At the hybrid DFT (HSE06) level, InAlBi2 (Amm2) (remark: doubtful: it includes the strain energy of another functional's geometry) shows an energy relative to the I-42d ordering of 8.453 meV/atom.

According to DFT (PBEsol), HgSnAs2 (Pmn2_1) has an energy relative to the I-42d ordering of 32.25 meV/atom.

At the hybrid DFT (HSE06) level, Ga2SiSe (Aem2) (remark: doubtful: it includes the strain energy of another functional's geometry) shows an energy relative to the I-42d ordering of 25.76 meV/atom.

At the DFT (PBEsol) level, CdZnTe2 (Pmm2) shows an energy relative to the I-42d ordering of 7.345 meV/atom.

At the DFT (r2SCAN) level, CuAlTe2 (Ama2) shows an energy relative to the I-42d ordering of 39.51 meV/atom.